With r2SCAN+rVV10, we obtain for tetragonal sodium tetrahydroxyborate [I4₁/a, #88] a density of 2.22 g/cm³, an energy above competing phases of 67 meV/atom and a cohesive energy of 4.40 eV/atom. As measured, NaH4BO4 (triclinic, P-1) has a density of 1.905 g/cm³ (298 K).

Calculations on KFe2Cr2Se5 [R3m] with r2SCAN yield a density of 5.35 g/cm³, an energy above competing phases of 134 meV/atom, a cohesive energy of 3.66 eV/atom and a states at Fermi level of 0.34 per eV per atom.